First-principles data

PBEsol+DMFT run on Fe2SiSn in P4/mmm, #123 finished: largest lasting magnetic moment of any d shell in the paramagnetic regime = 0.212 μ_B, maximum short-time (τ = 0) d-shell moment = 1.660 μ_B, QP mass enhancement = 1.400
PBEsol run on 211 MAX phase vanadium aluminum carbide, ε_biax = -0.8% in the (11-20) plane finished: theoretical bandgap energy = 0.00 eV [expt.: unstrained V2AlC (MAX phase, P63/mmc): band gap 0 eV (a metal, no gap)]
PBEsol run on wurtzstannite Cu2GeHgS4, at a pressure of 8 GPa finished: theoretical bandgap energy = 0.39 eV [expt.: Cu2GeHgS4 (high-temperature orthorhombic, Pmn21) at ambient pressure: band gap 1.6 eV]
r²SCAN run on Pd2SbTe3 in P-3m1, #164 finished: atomic volume = 24.6 Å3/atom